Calculated properties

| formula | space group | functional | bulk modulus [GPa] |
|---|---|---|---|
| SrBePH | P3m1, no. 156 | PET-OMAD-S (machine-learned potential) | 65 |
| WTiSiGe | Pmm2, no. 25 | GGA-PBEsol | 179 |